Calculated properties

When intermetallic Fe4CoAl2 [R-3m, no. 166] is calculated with PBEsol+DMFT, the calculated band gap is 0.00 eV.
When Sc3Al2As3Se3 [Pmm2] is calculated with DFT-HSE06, the calculated band gap is 2.15 eV.
We ran DFT (LDA) on ordered Rb0.5K0.5Cl [Fm-3m, no. 225] and found that its calculated band gap is 4.42 eV.
When Tl4InBr5 [I4/m] is calculated with HISS+SOC, the calculated band gap is 2.56 eV.
When intermetallic Sc2Zr3Zn2 (11-20) [R3m, no. 160] (thickness t = 9.5 Å) is calculated with DFT-r2SCAN, the calculated band gap is 0.00 eV.
When an isolated sheet of iridium nickel selenide IrNi3Se8 [P-3m1, no. 164] (1-layer-thick film) is calculated with HSE06+D3(BJ), the calculated band gap is 0.00 eV.
When a (100)-oriented surface of lanthanum gold oxide LaAuO3 [P2_1/m, no. 11] (thickness t = 7.6 Å) is calculated with DFT-HSE06, the calculated band gap is 3.32 eV.
We ran DFT-HSE06 on a (010)-oriented surface of tantalum nickel germanide TaNiGe [Pnma, no. 62] (thickness t = 5.6 Å) and found that its calculated band gap is 0.00 eV.
We ran HSEsol on ordered Mg0.2Zn0.8Se (100) [I-4, no. 82] (thickness t = 18.0 Å) and found that its calculated band gap is 1.94 eV.
We ran DFT (LDA) on MgAlGaGeN4 [Ima2, no. 46] and found that its calculated band gap is 0.84 eV.
We ran DFT-HSE06 on Mg6Ni2Ag [C2/m] and found that its calculated band gap is 0.00 eV.
We ran DFT-HSE06 on the (010) surface of PbTe2 [Pnnm] (11.8 Å film) and found that its calculated band gap is 0.38 eV.
When the sodium silver thallium selenide NaAg2TlSe2 [P-3m1, no. 164] is calculated with DFT-HSE06, the calculated band gap is 0.67 eV.
We ran N12 on Sr4Mn3ReSi4 [I-42m] and found that its calculated band gap is 0.00 eV.
When ordered Sn0.4Ge0.6Se0.2Te0.8 [Imm2, no. 44] is calculated with DFT-r2SCAN, the calculated band gap is 0.00 eV.
When the (110) surface of Ta2SnO6 [C2/m] (14.1 Å film) is calculated with HISS+SOC (remark: doubtful: the cells may differ in a second way, such as a distortion that only some of them made, so their differences needn't come from the stated change), the calculated band gap is 3.99 eV.
We ran PBEsol+DMFT on L12 PtNi3 (311) (thickness t = 4.3 Å) and found that its calculated band gap is 0.00 eV.
We ran DFT-HSE06 on a (110) film of HfFeRhAl (about 9 Å thick, with Tl for the outermost Al) and found that its calculated band gap is 0.00 eV.
When Ga2AsBi (110) [I-42d, no. 122] (thickness t = 14.9 Å) is calculated with DFT-HSE06, the calculated band gap is 0.79 eV.
We ran r2SCAN+SOC on NbRuC [P4/nmm] and found that its calculated band gap is 0.00 eV.
When a (001)-oriented surface of lead tin sulfide Pb2SnS3 [Pmmn, no. 59] (thickness t = 11.8 Å) is calculated with HSEsol, the calculated band gap is 1.39 eV.
When a (100)-oriented surface of barium silver indium phosphide BaAgInP2 [C2/m, no. 12] (thickness t = 12.9 Å) is calculated with vdW-DF-C09, the calculated band gap is 0.22 eV.
We ran DFT (LDA) on intermetallic FePt2Zn (110) [P4/mmm, no. 123] (thickness t = 9.8 Å) and found that its calculated band gap is 0.00 eV.
We ran HISS on the (100) surface of V5GaAl2 [I4/mmm] (5.5 Å film) and found that its calculated band gap is 0.00 eV.
We ran TASK on ScAsSe (001) [Pnma, no. 62] (thickness t = 9.0 Å) and found that its calculated band gap is 0.56 eV.
We ran DFT-PBEsol on YCu3Ga2 [P63/mmc] and found that its calculated band gap is 0.00 eV.
When the cobalt platinum silicide Co2PtSi2 [P4/mbm, no. 127] is calculated with DFT-r2SCAN, the calculated band gap is 0.00 eV.
We ran HISS on intermetallic SrZrPt2 (110) [P4/mmm, no. 123] (thickness t = 4.8 Å) and found that its calculated band gap is 0.00 eV.
When an isolated sheet of Ge2ZrF8 [C2/m, no. 12] (3 layers thick) is calculated with DFT-HSE06, the calculated band gap is 5.76 eV.
When the (10-11) surface of RhPt2Al4 [R-3m] (10.8 Å film) is calculated with r2SCAN+SOC, the calculated band gap is 0.00 eV.
We ran HSE12s on TlSbF6 [C2/m, no. 12] and found that its calculated band gap is 5.48 eV.
When intermetallic Fe5AgPt3Ni [Pmm2, no. 25] is calculated with DFT-HSE06, the calculated band gap is 0.00 eV.